Ni4Cr [I4/m], on the lattice of MoNi4 by DFT (LDA) => electronic density of states near the Fermi level (within about 0.2 eV) 1.349 states/eV per atom
Cu3Si [Pm-3m] by hybrid DFT (HSE06) => electronic density of states near the Fermi level (within about 0.2 eV) 0.226 states/eV per atom, ⟨v_F⟩ 12.46 10⁵ m/s
VHf3P4 [P3m1], on the lattice of Hf3TiP4 by PBEsol+SOC => electronic density of states near the Fermi level (within about 0.2 eV) 0.594 states/eV per atom, largest local magnetic moment (spin contribution) 0.404 Bohr magnetons, largest absolute orbital contribution to an atom's magnetic moment 0.019 Bohr magnetons
CuHf2As4 [P-4m2] by DFT (PBEsol) => electronic density of states near the Fermi level (within about 0.2 eV) 0.219 states/eV per atom, G_Hill 54.97 GPa, Hill Young's modulus E_H 143.4 GPa, C11 204.7 GPa, C12 95.57 GPa, C13 95.57 GPa